Simulation summary

[PBEsol] Ta-W-Ru compound Ta2W2Ru (No. 12): computed band gap = 0.00 eV